Calculated properties

Task: estimate the DFT-PBEsol result for the band of the Si-H stretch of SiH3 bonded to Si (one mode per cell) at the reacting site after the step SiH3Cl(g) → SiH3* + Cl* (at two bonded surface atoms (bare Si and bare Si)) on otherwise H-passivated (110) surface of Si (supercell cross-section 1.3 nm²) (remark: not checked against measurements; the product may have lower forms; rough, from few k-points).
Answer: in-plane IR intensity per cell (x + y) 160 km/mol

Q: What does DFT-PBEsol give for the band of the O-H stretch of OH bonded to Hf (one mode per cell) at the reacting site after the step Hf-O-H* + HfCl4 → Hf-O-HfCl3* + HCl (earlier: HfCl4 binds at O-H and loses Cl as HCl, then H2O replaces the grafted group's Cl with OH, releasing HCl (three times)) on α-cristobalite SiO2(101) with 4.9 single silanols per nm² (1.6 nm² cell) (remark: not checked against measurements; the product may have lower forms)?
A: The infrared intensity I_⊥ (per cell, field perpendicular to the surface plane) is 36 km/mol.